Simulation summary

| formula | symmetry | functional | energy spacing of the two uppermost valence bands [eV] |
|---|---|---|---|
| InO2H | Pnnm, No. 58 | r2SCAN meta-GGA | 0.00 |
| CsSrYBr6 | P-31c, No. 163 | r2SCAN+rVV10 | 0.00 |